single Cs atom on freestanding monolayer h-BN with a tetravacancy (one N and its three nearest neighbours missing) (transition-state structure for through-plane migration across the sheet) was studied in r²SCAN+rVV10, where its E_def(sheet) equals 0.61 eV.
Within ωB97M-V//ωB97X-D3(BJ), H⁺ fragment ion production via e⁻ + SnHBr → SnBr + H⁺ + 2e⁻ in the gas phase (remark: not checked against measurements) is found to have a thermodynamic threshold energy at 0 K of 15.94 eV.
Within RPBE on r²SCAN+rVV10 geometries, Ga adatom on substrate-free graphene with a nanopore of four missing atoms (one C and its three nearest neighbours) (remark: the same calculation in r2SCAN+rVV10 missed its lab check) is found to have a binding energy at the most stable site, relative to the free atom (positive = bound) of 1.99 eV, an energy at the penetration transition state, referenced to the free atom of 0.79 eV, an energy of the most strongly bound site measured from the adatom state on the pristine sheet of -1.51 eV and a transition-state energy for passing through the sheet, relative to an adatom on the pristine sheet of 1.27 eV.
An O atom (bonded to 2 In, 1 Ga and 1 Zn; 3.09 Å from the defect) at an O vacancy (charge +2; the missing O was bonded to 2 In and 2 Zn; nearest metals Zn at 2.2 Å, Zn at 2.7 Å, In at 2.9 Å, Ga at 3.1 Å and Ga at 3.1 Å) in amorphous In-Ga-Zn oxide (In:Ga:Zn = 3:1:1) was studied in r2SCAN (remark: such values missed their lab check; a learned potential made the glass), where its C_Q(¹⁷O) equals 1.65 MHz and its quadrupolar asymmetry equals 0.21.